Calculated properties

| formula | space group | method | density [g/cm³] | energy above competing phases [meV/atom] | cohesive energy [eV/atom] | states at Fermi level [per eV per atom] |
|---|---|---|---|---|---|---|
| InCo₂Y₂ | Immm | DFT-r2SCAN | 6.62 | 98 | 4.27 | 0.77 |